{"compound": "La12Si5Bi", "space_group": "#71", "method": "r2SCAN meta-GGA", "cell volume per atom [Å³/atom]": 30.7}
{"compound": "Mg4Sn", "space_group": "#74", "method": "r2SCAN meta-GGA", "formation energy [eV atom⁻¹]": -0.02}